Calculated properties

Compound	Case	Theory	Remark	Binding energy of occupied level 22 (counted from the highest, with levels of like energy grouped) [eV]	Binding energy of occupied level 23 (counted from the highest, with levels of like energy grouped) [eV]	Binding energy of occupied level 24 (counted from the highest, with levels of like energy grouped) [eV]
gaseous i-C3F7OCH3	name: heptafluoroisopropyl methyl ether	G0W0@ωB97X-D3(BJ)//ωB97X-D3(BJ)	not checked against measurements	26.5	33.9	38.9